First-principles data

Sc₈Ni₂Ru (C2/m) by r2SCAN => K_0 83 GPa